Within vdW-DF2, Sc2AuAl [P4/mmm] is found to have a density of electronic states g(E) within roughly 0.2 eV on either side of the Fermi level of 0.731 states/eV per atom and a mean Fermi velocity ⟨vF⟩ of 3.232 10⁵ m/s.
Within r2SCAN meta-GGA, hexagonal ordered Hf2CSi0.5Sn0.5 [P-6m2, hexagonal] is found to have a density of electronic states g(E) within roughly 0.2 eV on either side of the Fermi level of 0.299 states/eV per atom.
tetragonal Ti-Hf-Bi compound Ti2HfBi [P4/mmm, tetragonal] (on the lattice of Ti2TaBi) was studied in LAK, where its density of electronic states g(E) within roughly 0.2 eV on either side of the Fermi level equals 0.975 states/eV per atom and its mean Fermi velocity ⟨vF⟩ equals 2.718 10⁵ m/s.
Within HSE06 hybrid DFT, hexagonal Rh-In compound RhIn [P63/mmc, hexagonal] (on the lattice of PdIn) is found to have a density of electronic states g(E) within roughly 0.2 eV on either side of the Fermi level of 0.442 states/eV per atom.
Within DFT (PBEsol), monoclinic Mg-Ag-Zn-Hg compound Mg2AgZn2Hg [C2/m, monoclinic] (+2.25% biaxial strain in the (001) plane) is found to have a density of electronic states g(E) within roughly 0.2 eV on either side of the Fermi level of 0.279 states/eV per atom and a mean in-plane stress (negative in compression) of 3.107 GPa.
Within HSE06 hybrid DFT, rhombohedral COTi2 [R3m, rhombohedral] is found to have a density of electronic states g(E) within roughly 0.2 eV on either side of the Fermi level of 0.114 states/eV per atom.
MgZrRu4 [F-43m] (+2% biaxial strain in the (001) plane) was studied in OFR2, where its density of electronic states g(E) within roughly 0.2 eV on either side of the Fermi level equals 1.117 states/eV per atom, its E(ε) − E(0) equals 5.070 meV per atom and its mean in-plane stress (negative in compression) equals 2.821 GPa.
hexagonal Ag-In compound Ag5In [P-62m, hexagonal] was studied in optB88-vdW, where its density of electronic states g(E) within roughly 0.2 eV on either side of the Fermi level equals 0.281 states/eV per atom.